crystal & symmetry & system & theory & theoretical band gap [eV] \\
\hline
Sr$_{3}$TeS$_{2}$ & C2/m, monoclinic & - & hybrid DFT (HSE06) & 2.53 \\
Sc2CoGa & P4/mmm & - & DFT (r2SCAN) & 0.00 \\
Al$_{3}$CdSiP$_{5}$ & P2$_{1}$, monoclinic & - & DFT (r2SCAN) & 2.13 \\
AuCa$_{2}$O$_{2}$Cl & R-3m, rhombohedral & start: r²SCAN & GW (G₀W₀@r2SCAN) & 4.89 \\